DFT results

reaction CoCp(CO)2(g) + 2 SiH4(g) → CoSi2(s) + 5/2 C2H2(g) + 2 CO(g) + 4 H2(g) | ωB97M-V with measured sublimation enthalpies and rev-vdW-DF2's formation energy of the solid (remark: this method missed its lab check) | 298 K reaction enthalpy: 2.93 eV
amorphous indium-gallium oxide (3:1 In:Ga), O atom (bonded to 2 In and 2 Ga; 3.39 Å from the defect) at interstitial H (charge +1; as a hydroxyl; nearest metals In at 2.5 Å, In at 2.7 Å, In at 2.7 Å, Ga at 2.8 Å and Ga at 2.9 Å) | r2SCAN (remark: such values missed their lab check; a learned potential made the glass; includes a lasting rearrangement of the glass) | C_Q (e²qQ/h) of ¹⁷O: -3.27 MHz | EFG asymmetry parameter η: 0.26
MoF₆(ads) → MoF₅(ads) + F(ads) on tetragonal MoSi₂(112) (Si termination, Si precoverage 16.9 nm⁻²), supercell area of 1.24 nm² | harmonic transition-state theory on rev-vdW-DF2 (remark: this method missed its lab check on clean surfaces' barriers; the surface itself rearranges; the layer rearranges into a lower form than its reference; an adsorbed state may be short-lived; a ligand has nearly left the adsorbed molecule; the layer has a lower arrangement that the search missed; counts from the reactant's rearranged layer; only an estimate, as no saddle converged; further bonds break past the saddle) | log10 of the reverse rate constant in s⁻¹ at 300 °C, per site at unit coverages: 6.7
TiB2 (P6/mmm), interstitial H, most stable site, H next to 1 B and 3 Ti, H taken from H2 gas | RPBE on rescaled r²SCAN geometries (remark: not checked against measurements) | energy of solution ΔE_sol (ZPE not included): 1.59 eV | ZPE-corrected solution energy (ZPE from r2SCAN): 1.70 eV
beta-silicon nitride, Arᵢ diffusion, path: the lowest for long-range travel along one line, charge 0 | r2SCAN (remark: not checked against measurements) | energy barrier to migration with the cell volume changed hydrostatically by -1.5%: 0.047 eV | energy barrier to migration with the cell volume changed hydrostatically by +1.5%: 0.050 eV | Em at -2% biaxial (001) in-plane strain: 0.060 eV | Em at +2% biaxial (001) in-plane strain: 0.038 eV | migration energy at -1% strain under uniaxial stress along [100]: 0.051 eV | migration energy at +1% strain under uniaxial stress along [100]: 0.047 eV
gas-phase bond fission of GeH₂I₂ yielding GeH₂I + I | ωB97M-V//ωB97X-D3(BJ) (remark: not checked against measurements) | dissociation energy at 0 K: 2.61 eV
pristine MgO (100) facet, N atom (bonded to 2 C and Zr, and to Mg of the surface; one of 3 alike) of intact adsorbed ZrCp(NMe2)3, adsorbate coverage of 0.71 per nm² | r²SCAN+rVV10 (remark: a bond of the surface opens) | N-C bond distance: 1.46 Å | N-Zr bond distance: 2.21 Å | adsorbate–surface N–Mg bond length: 2.36 Å | height above the topmost non-hydrogen atom of the adsorbate-free surface: 2.5 Å
a-InGaZnO (In:Ga:Zn = 1:1:2), O vacancy (charge +1; the missing O was bonded to 1 In, 1 Ga and 2 Zn; nearest metals Zn at 1.8 Å, Zn at 2.1 Å, In at 2.1 Å, Ga at 2.4 Å and Zn at 3.5 Å) | LAK on r²SCAN geometries (remark: not checked against measurements; a learned potential made the glass; it may ionize in a larger cell; this form is never the stable one in HSE06) | square root of the second central moment of the full EPR spectrum due to In, Ga and H hyperfine interactions: 20.9 mT | RMS field spread σB of the whole In, Ga and H EPR hyperfine pattern about its center of gravity (largest single-nucleus contribution excluded): 11.6 mT | spin participation ratio (as a fraction of a cell of about 160 atoms): 0.065
amorphous InGaZnO₄, H atom (neighbours Zn at 1.74 Å (which has 3 O), In at 1.97 Å (4 O); nearest O at 2.68 and 2.78 Å) at an O vacancy holding one H (charge -1; as H on metal; the missing O was bonded to 1 In and 2 Zn; nearest metals Zn at 1.9 Å, In at 2.2 Å, Zn at 2.4 Å, Ga at 3.0 Å and Zn at 3.5 Å) | LAK on r²SCAN geometries (remark: such values missed their lab check, which had only other elements; a learned potential made the glass; metals trap two of the electrons, and in HSE06 such forms are almost never as stable as charge +1) | nuclear quadrupole coupling constant C_Q of ²H: 0.058 MHz | EFG asymmetry parameter η: 0.08
bare Ru(0001), reaction [C2H5O]* + Ru(dmbd)(CO)3 → [C2H5O]Ru(dmbd)(CO)2* + CO (Ru(dmbd)(CO)3 = tricarbonyl(2,3-dimethylbutadiene)ruthenium) at a full inhibitor layer of ethanol (bound by EtOH → C2H5O* + ½ H2; 5.7 per nm²), 1.57 nm² cell, gas at 10 Pa | transition-state theory on r²SCAN+rVV10 (remark: not checked against measurements; a spectator ligand has slipped on or left its metal; an unconfirmed saddle; with estimated vibrations) | log10(A / s⁻¹) for the reaction from the adsorbed state at 250 °C: 11.7 | lg(k/s⁻¹) for the reaction starting from the adsorbed state, 250 °C: -6.4
V_O–N complex near the a-HfO₂/a-InGa₃Zn₂O₈ interface, distance from interface 1 into the amorphous HfO₂: 5.8 Å | r2SCAN (remark: one site in one model; a lower structure may be missing; includes a wider rearrangement of the stack; not checked against measurements) | DFT reaction energy of passivation against N₂ molecules, EF at mid-gap in amorphous InGa₃Zn₂O₈ (negative values exothermic): 1.70 eV | ΔE of the reaction defect + NH₃ → passivated defect + 3/2 H₂ at EF = midgap of amorphous InGa₃Zn₂O₈ (ΔE < 0 exothermic): 2.69 eV
gas-phase dissociative ionization e⁻ + Ti(NH2)(NMe2) → Ti(NH2)⁺ + NMe2 + 2 e⁻ | ωB97M-V//ωB97X-D3(BJ) (remark: not checked against measurements; unsure, as CCSD(T) disagrees; a structure keeps a stray imaginary mode) | Eth (thermochemical, 0 K): 9.62 eV
aqueous cleavage of the Sn-O bond of Sn(OH)3-OSn(OH)2CH3 (a cluster model of a tin-oxo resist) by HF with H3O⁺, extra explicit H2O: 3, etchant: 1 mol/L, preassociated, pathway: metal binds incoming ligand first | ωB97M-V/C-PCM//B3LYP-D4 (remark: this method missed its lab check; the metal has fewer neighbors than in many solids, so may react far more easily than its film; the metal may hold too few waters; ωB97M-V's barriers on metals are below measured ones; forms with a further bridge, which can be much lower, were left out) | effective activation Gibbs energy at 25 °C (maximum rise above the lowest preceding minimum, reactants included): 37.1 kJ mol⁻¹ | decadic logarithm of the Eyring–Polanyi rate per bond in s⁻¹ at 25 °C with the pre-formed etchant complex at 1 mol dm⁻³: 6.3
HfSe₂ on GaSe (antiparallel heterobilayer, AbbA AcB stacking), stacking listed bottom to top, anions in uppercase, layers strained to a common in-plane lattice constant | rev-vdW-DF2 (remark: not checked against measurements; sensitive to the choice of valence shells) | ΔE_stack w.r.t. AbbA BaC: 60.23 meV per unit cell | interlayer distance between facing atomic planes: 3.740 Å
tetragonal P42/nmc Hf₀.₅Zr₀.₅O₂ with Gd substituting 12.5% of the cation sites and charge-compensating vacancies on 3.12% of the O sites, in-plane lattice fixed to the polar phase's (111) plane at 0% biaxial strain, most stable orientation of this phase, one Hf₁₄Zr₁₄Gd₄O₆₂ special quasirandom structure | r2SCAN (remark: not checked against measurements; the tetragonal cell is distorted, and is tetragonal only on average; nearer to cubic than to tetragonal) | smallest of the three pseudocubic lattice parameters: 5.141 Å | intermediate axis length of the pseudocubic unit cell: 5.161 Å | largest pseudocubic lattice parameter: 5.177 Å
gaseous Nb(NtBu)(OH)2, name: (tert-butylimido)dihydroxoniobium | ωB97X-D3(BJ) | zero-point vibrational energy (ZPVE): 4.154 eV